Formula; Case; Functional; Remark; Quadrupole coupling constant C_Q of ¹¹⁵In [MHz]; ηQ
low-density non-crystalline InGaZnO4 (mass density 5.24 g/cm³); "In atom (bonded to 4 O and 1 H; to 6 O without the defect; 1.87 Å from the defect) at interstitial H (charge -1; as H on metal; nearest metals In at 1.8 Å, In at 1.9 Å, Zn at 2.8 Å, Zn at 3.0 Å and Zn at 3.3 Å)"; r2SCAN; "such values missed their lab check, which had only other elements; a learned potential made the glass; usually not the lowest form at this charge; includes a lasting rearrangement of the glass"; 202; 0.53